Simulation summary

rev-vdW-DF2//r2SCAN+rVV10 predicts that tricarbonyl(trimethylenemethane)ruthenium adsorbed on a full inhibitor layer of butanoic acid (bound by nPrCOOH + OH* → C4H7O2* + H2O; 3.4 per nm²) on amorphous SiO2 film surface with an areal OH density of 4.1/nm² (1.45 nm² cell) (remark: not checked against measurements; one patch of a glass that a learned potential made; the slab has a lower form) has a molecular E_ads, negative for exothermic adsorption of -0.63 eV.
ωB97M-V//r2SCAN+rVV10 predicts that H2 adsorbed on a-Si3N4 substrate with 4.3 NH2 and 4.3 NH per nm² after the Mo(cht)(CO)3 precursor has reacted to give surface-bound Mo(cht)(CO)2 and free CO (1.16 nm² cell) (remark: not checked against measurements; one patch of a glass that a learned potential made; the slab has a lower form) has a molecular E_ads, negative for exothermic adsorption of -0.09 eV.
r2SCAN+rVV10 gives MoO2Cl2 adsorbed on a full inhibitor layer of aniline (bound by aniline → C6H6N* + ½ H2; 1.9 per nm²) on clean Ru(0001) surface (1.57 nm² cell) (remark: not checked against measurements) a molecular E_ads, negative for exothermic adsorption of -3.25 eV.
optB88-vdW//r2SCAN+rVV10 gives bis(ethylcyclopentadienyl)ruthenium adsorbed on a full inhibitor layer of (dimethylamino)trimethylsilane (bound by SiMe3(NMe2) + H* → SiC3H9* + C2H7N; 2.7 per nm²) on amorphous Al2O3 film surface with an areal OH density of 7.2/nm² (1.11 nm² cell) (remark: not checked against measurements; one patch of a glass that a learned potential made; the slab has a lower form) a molecular E_ads, negative for exothermic adsorption of -1.05 eV.
r2SCAN+rVV10 predicts that (dimethylamino)dimethyl(3,3,3-trifluoropropyl)silane adsorbed on clean W(110) surface (1.13 nm² cell) has a molecular E_ads, negative for exothermic adsorption of -1.53 eV.